trigonal Ti<sub>9</sub>C<sub>2</sub>N<sub>4</sub> (P-3c1), (10-12) surface | DFT-r2SCAN | E<sub>surf</sub> 2.26 J m-2
orthorhombic Ag<sub>2</sub>GeS<sub>3</sub> (Cmc2<sub>1</sub>), gap: HSE06, wavelength: 589, thickness: 500 | DFT-r2SCAN | calculated Kane energy parameter of the lowest vertical band-to-band transition 3.90 eV